Simulation summary

Within r2SCAN+rVV10, MoO2Cl2 adsorbed on a full inhibitor layer of octylphosphonic acid (bound by OctPO3H2 + OH* → PC8H18O3* + H2O; 4.1 per nm²), less one molecule per cell, on a-SiO₂ slab with 4.1 surface OH per nm² (surface cell area 1.45 nm²) (remark: not checked against measurements; one patch of a glass that a learned potential made; the reference layer relaxed to a lower form; the slab has a lower form) is found to have an E_ads of the molecule (negative = bound) of -0.42 eV.
The reaction O-H* + Y(MeCp)3 → O-Y(MeCp)2* + MeCpH (Y(MeCp)3 = tris(methylcyclopentadienyl)yttrium) at a full inhibitor layer of (dimethylamino)trimethylsilane (bound by SiMe3(NMe2) + H* → SiC3H9* + C2H7N; 2.5 per nm²) on a-HfO₂ slab with 6.7 surface OH per nm² (surface cell area 1.19 nm², p = 10 Pa) was studied in transition-state theory on rev-vdW-DF2//r2SCAN+rVV10 (remark: not checked against measurements; a surface atom is drawn up, over an unknown barrier; an unconfirmed saddle; one patch of a glass that a learned potential made; with estimated vibrations), where its Arrhenius activation energy Ea with the adsorbed state as initial state, T = 250 °C equals 2.37 eV, its base-10 logarithm of the unimolecular rate constant from the adsorbed state in s⁻¹ at 250 °C equals -11.8, its decadic logarithm of the reverse reaction rate constant, k in s⁻¹, at 250 °C equals 7.3 and its log10 of the reaction probability at 250 °C equals -23.8.